Computed values

Calculations on SiSn in Fm-3m with DFT (PBEsol) yield a density of 5.627 g/cm³, a mean distance to the nearest neighbour of 2.788 Å, a lattice constant a of 5.575 Å and a shortest distance from Sn to another atom of 2.788 Å.
With DFT (PBEsol), we obtain for trigonal Zn$_5$Pd$_5$CdCa in P3m1, No. 156 a density of 8.251 g/cm³, a mean distance to the nearest neighbour of 2.634 Å, a lattice constant a of 5.226 Å, a lattice constant c of 8.606 Å and a mean distance from the Pd site to its first shell of neighbours of 2.637 Å.